Computed values

formula & space group & case & theory & remark & result \\
\hline
cubic indium monotelluride & Fm-3m & -3% uniaxial strain along [111], other dimensions held & DFT-r2SCAN & - & N(E) within ~0.2 eV of E$_{F}$ 0.458 states/eV per atom; avg. Fermi velocity v$_{F}$ 9.825 10⁵ m/s; strain energy per atom 5.888 meV per atom; uniaxial normal stress (compression negative) -2.106 GPa \\
cubic MnGa & Pm-3m & - & r2SCAN+rVV10 & - & N(E) within ~0.2 eV of E$_{F}$ 0.545 states/eV per atom; avg. Fermi velocity v$_{F}$ 4.921 10⁵ m/s; spin polarisation of the electronic states near the Fermi level -56.50 %; maximum spin magnetic moment on a single atom 3.488 Bohr magnetons \\
orthorhombic dicobalt carbide & Pnnm & -2.25% biaxial strain in the (001) plane & WC & - & N(E) within ~0.2 eV of E$_{F}$ 0.890 states/eV per atom; strain energy per atom 13.17 meV per atom; direction-averaged in-plane stress σ$_{ip}$ (positive for tension) -10.94 GPa \\
TaTi3C2N2 & P3m1 & - & MS0 & - & N(E) within ~0.2 eV of E$_{F}$ 0.289 states/eV per atom \\
monoclinic Zr$_{2}$CoSi$_{2}$ & C2/m & +1.6% uniaxial strain along [010] & MS-PBEl & - & N(E) within ~0.2 eV of E$_{F}$ 0.684 states/eV per atom \\
orthorhombic Ni$_{5}$Sb & Cmmm & - & DFT (LDA) & - & N(E) within ~0.2 eV of E$_{F}$ 1.228 states/eV per atom \\
tetragonal Mn$_{4}$Co$_{3}$Ni & P4/mmm & - & DFT-HSE06 & doubtful: the cell isn't fully relaxed & N(E) within ~0.2 eV of E$_{F}$ 0.396 states/eV per atom; spin polarisation of the electronic states near the Fermi level -49.57 %; maximum spin magnetic moment on a single atom 3.813 Bohr magnetons \\
Ti2NbSb & Ama2 & - & optB88-vdW & - & N(E) within ~0.2 eV of E$_{F}$ 1.483 states/eV per atom \\
rhombohedral InB$_{4}$NSb$_{4}$ & R3m & - & PBEsol+D3(BJ) & - & N(E) within ~0.2 eV of E$_{F}$ 0.075 states/eV per atom \\
tetragonal TaWGeSi$_{3}$ & P4mm & -1.6% biaxial strain in the (100) plane & rev-vdW-DF2 & - & N(E) within ~0.2 eV of E$_{F}$ 0.227 states/eV per atom \\
tetragonal Pt$_{5}$SiP & P4/mmm & - & BLYP & - & N(E) within ~0.2 eV of E$_{F}$ 0.489 states/eV per atom \\
tetragonal InTl$_{2}$ & I4/mmm & - & DFT-HSE06 & - & N(E) within ~0.2 eV of E$_{F}$ 0.348 states/eV per atom; avg. Fermi velocity v$_{F}$ 10.34 10⁵ m/s \\